Calculated properties

| Compound | Symmetry | System | Method | EA [eV] |
|---|---|---|---|---|
| CsGaSe2 (cesium gallium selenide) | C2/c, monoclinic | (100) face, 10.5 Å film | vdW-DF3-opt2 | 3.06 |
| AgAlSe2 | P3m1 | (11-20) surface, 7.4 Å film | GGA-PBEsol | 3.77 |